Computed values

r2SCAN predicts that Au3TlPbSb2 in R-3m has a mean atomic volume of 26.7 Å^3/atom.

rev-vdW-DF2 gives Y2CBr2 in R-3m a formation energy per atom of -1.40 eV atom⁻¹.

r2SCAN predicts that Al4SrS7 in P63 has a TDDFT reflectance at 58.4 nm of 5.8 %, a TDDFT reflectance at 30.4 nm of 0.30 %, an absorption length at 58.4 nm (TDDFT) of 19.5 nm, an absorption length at 30.4 nm (TDDFT) of 135.5 nm and an optical penetration depth at 30.4 nm divided by that at 58.4 nm of 6.9.

r2SCAN+rVV10 predicts that PtLi2H4 in I4/mmm has a pressure coefficient of the mean refractive index of 33.68 10⁻³ per GPa, a stress-optical constant C_max of 29.7 per TPa, a maximum M_2 (longitudinal acoustic mode) of 104.13 10⁻¹⁵ s³/kg and a maximum n⁷p²/(ρv) for Brillouin scattering of 2248.7 10⁻⁹ m² s/kg.